DFT results

We ran PBEsol on fluorite-type Ga2Pt (relaxed using the r2SCAN functional) and found that its ballistic conductance per unit area across the (001) plane is 0.943 ×10¹⁵ S/m², its ballistic conductance per unit area across the (110) plane is 0.894 ×10¹⁵ S/m² and its ballistic conductance per unit area across the (111) plane is 0.939 ×10¹⁵ S/m².
We ran r²SCAN with spin–orbit coupling on 1T-Ta2CS2 (space group P-3m1) (r2SCAN structure) (remark: without dispersion, so weakly bound layers or chains may lie too far apart) and found that its ballistic conductance per unit area across the (0001) plane is 0.0646 ×10¹⁵ S/m², its ballistic conductance per unit area across the (10-10) plane is 0.461 ×10¹⁵ S/m², its ballistic conductance per unit area across the (11-20) plane is 0.466 ×10¹⁵ S/m² and its ballistic conductance per unit area across the (10-11) plane is 0.440 ×10¹⁵ S/m².
When AlBaGeF (space group P4/nmm, #129) (relaxed using the r2SCAN functional) is calculated with r²SCAN with spin–orbit coupling, the ballistic conductance per unit area across the (001) plane is 0.00345 ×10¹⁵ S/m², the ballistic conductance per unit area across the (100) plane is 0.0897 ×10¹⁵ S/m², the ballistic conductance per unit area across the (110) plane is 0.0865 ×10¹⁵ S/m², the ballistic conductance per unit area across the (101) plane is 0.0825 ×10¹⁵ S/m² and the ballistic conductance per unit area across the (111) plane is 0.0828 ×10¹⁵ S/m².
We ran PBEsol on Al2Zn2Ca (space group I4/mmm, #139) (remark: not checked against measurements) and found that its ballistic conductance per unit area across the (001) plane is 0.591 ×10¹⁵ S/m², its ballistic conductance per unit area across the (100) plane is 0.648 ×10¹⁵ S/m², its ballistic conductance per unit area across the (110) plane is 0.654 ×10¹⁵ S/m², its ballistic conductance per unit area across the (101) plane is 0.674 ×10¹⁵ S/m², its ballistic conductance per unit area across the (111) plane is 0.662 ×10¹⁵ S/m² and its orientation-averaged ballistic conductance per unit area is 0.657 ×10¹⁵ S/m².
When Ir3LuB2 (space group P6/mmm, #191) is calculated with RPBE (remark: not checked against measurements; the lattice has imaginary phonons at 295 K in one or more functionals), the ballistic conductance per unit area across the (0001) plane is 0.717 ×10¹⁵ S/m², the ballistic conductance per unit area across the (10-10) plane is 0.317 ×10¹⁵ S/m², the ballistic conductance per unit area across the (11-20) plane is 0.320 ×10¹⁵ S/m², the ballistic conductance per unit area across the (10-11) plane is 0.642 ×10¹⁵ S/m² and the orientation-averaged ballistic conductance per unit area is 0.491 ×10¹⁵ S/m².
When Pd4Nb5As4 (space group I4/m, #87) (relaxed using the r2SCAN functional) is calculated with LAK, the ballistic conductance per unit area across the (001) plane is 0.324 ×10¹⁵ S/m², the ballistic conductance per unit area across the (100) plane is 0.274 ×10¹⁵ S/m², the ballistic conductance per unit area across the (110) plane is 0.273 ×10¹⁵ S/m², the ballistic conductance per unit area across the (101) plane is 0.321 ×10¹⁵ S/m² and the ballistic conductance per unit area across the (111) plane is 0.316 ×10¹⁵ S/m².
When In2Ca4N (space group I4_1/amd, #141) (relaxed using the r2SCAN functional) is calculated with r2SCAN, the ballistic conductance per unit area across the (001) plane is 0.0472 ×10¹⁵ S/m², the ballistic conductance per unit area across the (100) plane is 0.229 ×10¹⁵ S/m², the ballistic conductance per unit area across the (110) plane is 0.244 ×10¹⁵ S/m², the ballistic conductance per unit area across the (101) plane is 0.228 ×10¹⁵ S/m² and the ballistic conductance per unit area across the (111) plane is 0.243 ×10¹⁵ S/m².
When PdLaO3 (space group Pnma, #62) (DFT-r2SCAN optimised structure, c0 < a0 < b0) is calculated with PBEsol, the ballistic conductance per unit area across the (111) plane is 0.409 ×10¹⁵ S/m².
When BiPd (space group P6_3/mmc, #194) is calculated with HSE06 (remark: not checked against measurements), the ballistic conductance per unit area across the (0001) plane is 0.695 ×10¹⁵ S/m², the ballistic conductance per unit area across the (10-10) plane is 0.743 ×10¹⁵ S/m², the ballistic conductance per unit area across the (11-20) plane is 0.772 ×10¹⁵ S/m², the ballistic conductance per unit area across the (10-11) plane is 0.724 ×10¹⁵ S/m² and the orientation-averaged ballistic conductance per unit area is 0.721 ×10¹⁵ S/m².
When RuLu3 (space group Pnma, #62) (DFT-r2SCAN optimised structure, c0 < a0 < b0) is calculated with LAK, the ballistic conductance per unit area across the (001) plane is 0.176 ×10¹⁵ S/m², the ballistic conductance per unit area across the (100) plane is 0.159 ×10¹⁵ S/m², the ballistic conductance per unit area across the (010) plane is 0.245 ×10¹⁵ S/m², the ballistic conductance per unit area across the (110) plane is 0.193 ×10¹⁵ S/m², the ballistic conductance per unit area across the (101) plane is 0.172 ×10¹⁵ S/m² and the ballistic conductance per unit area across the (011) plane is 0.194 ×10¹⁵ S/m².
We ran r²SCAN with spin–orbit coupling on CaIrIn4 (space group Pmma) (r2SCAN structure, axes b < c < a) and found that its ballistic conductance per unit area across the (111) plane is 0.275 ×10¹⁵ S/m².
We ran r²SCAN with spin–orbit coupling on Ba (space group Cmcm, #63) (r²SCAN meta-GGA geometry, axes labelled b, c, a from longest to shortest) (remark: the structure isn't fully relaxed; the lattice has imaginary phonons at 295 K in one or more functionals) and found that its ballistic conductance per unit area across the (001) plane is 0.217 ×10¹⁵ S/m², its ballistic conductance per unit area across the (100) plane is 0.219 ×10¹⁵ S/m², its ballistic conductance per unit area across the (010) plane is 0.210 ×10¹⁵ S/m², its ballistic conductance per unit area across the (110) plane is 0.219 ×10¹⁵ S/m², its ballistic conductance per unit area across the (101) plane is 0.230 ×10¹⁵ S/m² and its ballistic conductance per unit area across the (011) plane is 0.227 ×10¹⁵ S/m².